Computed values

At the DD-RSH-CAM level, the Pb_Mg defect in ordered Mg0.125Zn0.875Se (F-43m) (atomically ordered alloy) (remark: a further charge may be stable) shows a highest stable charge of 2 e and a lowest stable charge of 0.00 e. According to HSE06 ΔSCF on r2SCAN geometries, an O atom (neighbours Zn at 1.90 Å (which has 3 O), Zn at 1.95 Å (4 O), Zn at 1.98 Å (4 O), Zn at 2.04 Å (4 O); 2.84 Å from the defect) at interstitial H (charge -1; as H on metal; nearest metals Zn at 1.6 Å, Zn at 1.7 Å, Zn at 2.8 Å, Zn at 2.8 Å and Ga at 2.9 Å) in amorphous In-Ga-Zn-O (In:Ga:Zn = 1:3:6) (remark: not checked against measurements; a learned potential made the glass; usually not the lowest form at this charge; includes a lasting rearrangement of the glass; without the cell's charged background, about 0.2 eV higher per unit of positive charge) has a core-level O 1s binding-energy shift (relative to its element's mean in the defect-free film) of -0.90 eV. According to RPBE on rescaled rev-vdW-DF2 geometries, subsurface P interstitial in Rh(111) (P areal density 1.8 nm⁻², energetically preferred site between 2.15 and 4.3 Å deep) (remark: the same calculation in rev-vdW-DF2 missed its lab check on pure metals) has an absorption energy (P taken from gaseous PH3 minus 3/2 H2, negative if exothermic) of 0.78 eV and an energy relative to P on the surface of 2.60 eV. According to HSE06 on r2SCAN geometries, an O atom (bonded to 2 Ga and 2 Zn; 3.95 Å from the defect) at an O vacancy holding one H (charge -1; as H on metal; the missing O was bonded to 1 In, 1 Ga and 1 Zn; nearest metals Ga at 1.6 Å, In at 1.9 Å, Zn at 1.9 Å, Ga at 3.2 Å and In at 3.5 Å) in a-InGaZnO4 (cooling rate 3 K/ps) (remark: such values missed their lab check; a learned potential made the glass; metals trap two of the electrons, and in HSE06 such forms are almost never as stable as charge +1; includes a lasting rearrangement of the glass) has a quadrupole coupling C_Q of ¹⁷O of 1.62 MHz. At the HSE06 on r2SCAN geometries level, an O atom (bonded to 2 In and 2 Zn; 3.28 Å from the defect) at an O vacancy holding two H (charge +2; as one H on metal and a hydroxyl; the missing O was bonded to 3 In and 1 Zn; nearest metals In at 2.1 Å, In at 2.1 Å, Zn at 2.5 Å, In at 2.6 Å and Zn at 3.2 Å) in amorphous In-Ga-Zn-O (In:Ga:Zn = 2:1:3) (remark: such values missed their lab check; a learned potential made the glass) shows a quadrupole coupling C_Q of ¹⁷O of -3.54 MHz. According to rev-vdW-DF2, a bilayer of SnSSe (Se-Sn-S from the bottom) on SnSe2 in AbC AcB stacking (sites lettered from the bottom, anions in capitals, strained to a common lattice) (remark: not checked against measurements; sensitive to the choice of valence shells) has an interlayer spacing between the facing atomic planes of 2.930 Å. According to DFT-r2SCAN, an O atom (bonded to 3 Ga at 1.86 to 1.90 Å) (the higher in coupling of 2 such) in amorphous gallium zinc oxide with an atomic Ga:Zn ratio of 2:1 (non-defective cell, melt-quench realization 6) (remark: such values missed their lab check; a learned potential made the glass) has a quadrupole coupling C_Q of ¹⁷O of 6.27 MHz and a field-gradient asymmetry η of 0.32. According to r2SCAN+rVV10, C on Cd's site in Mg3CdTe4 (P-43m) (an ordered alloy) has a distance from the C atom to its nearest neighbour, Te (charge -1) of 2.19 Å, a displacement of the C atom from the lattice site (charge -1) of 1.92 Å, a distance from the C atom to its nearest neighbour, Mg (charge -2) of 2.19 Å and a displacement of the C atom from the lattice site (charge -2) of 2.22 Å. At the r2SCAN on HSE06 geometries level, antisite C on the Si sublattice next to Si-site vanadium in 4H-SiC (kk configuration on the Si sublattice in 4H, 0 charge state, total spin 1/2, near-C1 symmetry) shows a net spin on all the C atoms of -0.04 electrons, a net spin on all the Si atoms of 0.07 electrons and a net spin on all the V atoms of 0.97 electrons. At the r2SCAN+rVV10 level, a gain peak (mostly the Si-O stretch of O bonded to Hf and Si) in the infrared difference spectrum (after less before, reacting groups only, field normal to the surface, 20 cm-1 line width) of the step O-HfCl3* + H → O-HfCl2* + HCl (earlier: HfCl4 binds at O-H and loses Cl as HCl) on α-cristobalite SiO2(101) with 4.9 single silanols per nm² (1.6 nm² cell) (remark: such values missed their lab check in r2SCAN+rVV10; the product may have lower forms) shows a harmonic wavenumber of 1044 cm-1. At the RPBE level, a single Mn adatom on bare TaC(100) (unreacted with the surface) (remark: the same calculation in r2SCAN+rVV10 missed its lab check) shows a binding energy against the free atom (positive if bound) of 1.69 eV. According to DFT-HSE06, Ga on Hf's site near the interface of amorphous HfO2 on amorphous InGa3Zn2O8 (1.5 Å into the amorphous HfO2 from interface 2, at a site bonded to 6 O) (remark: one site in one model) has a net spin moment (charge state +1) of 0.00 μB, a length of the Ga atom's shortest bond, to O (charge state +1) of 1.913 Å and an intrinsic atomic orbital (IAO) charge of the Ga atom (charge state +1) of 1.04 e. At the r2SCAN+rVV10//rev-vdW-DF2 level, the reaction dmap* → CH3N(CH3)CH2C(CH3)O* + H* on Al-terminated Ni2Al3(10-11) (dmap: 1-dimethylamino-2-propoxide) (remark: not checked against measurements) shows a reaction energy (each species adsorbed separately) of -0.04 eV. At the harmonic transition-state theory on rev-vdW-DF2 level, the cleavage of adsorbed BN(C(CH3)(NCH3))(CH3) into surface-bound N,N'-dimethylacetamidinate and B* on the (0001) face of cobalt (Me-amd: N,N'-dimethylacetamidinate) (remark: this method missed its lab check on barriers) shows a log10 of the forward rate constant in s⁻¹ (200 °C) of -3.5, a log10 of the forward rate constant in s⁻¹ (300 °C) of -0.7, a log10 of the forward rate constant in s⁻¹ (400 °C) of 1.2 and a log10 of the backward rate constant in s⁻¹ (300 °C, per site at unit coverages) of 9.5. According to DFT-r2SCAN, a Ga atom (neighbours O at 1.82, 1.84 and 1.86 Å; H at 1.60 Å; nearest metal Zn at 2.99 Å; 1.6 Å from the defect) at an O vacancy with one H 2.2 Å away (charge -1; as H on metal; the missing O was bonded to 3 Ga; the metals nearest to the vacant site are Ga at 1.6 Å, Ga at 1.6 Å, Ga at 2.5 Å, Ga at 3.2 Å and Ga at 3.3 Å) in amorphous In-Ga-Zn oxide (In:Ga:Zn = 1:3:2) (remark: such values missed their lab check; a learned potential made the glass; metals trap two of the electrons, and in HSE06 such forms are almost never as stable as charge +1; the sign means little, as η is near 1) has a quadrupole coupling C_Q of ⁷¹Ga of 8.8 MHz and a field-gradient asymmetry η of 0.95. At the HISS level, a Zn_Al-H_i pair in AlN (net spin moment: 0 μB for charge 0, 1 μB for charge -1, metastable defect configuration for charge 0) (remark: one charge is never the lowest (negative U); one vibration describes it poorly; the carrier changes its orbital on the way; from an extrapolated curve; such barriers missed their lab check, and real ones can be far lower) shows a classical capture barrier from the configuration-coordinate curves (electron capture at charge 0) of 0.85 eV and a Marcus capture barrier (electron capture at charge 0) of 0.93 eV.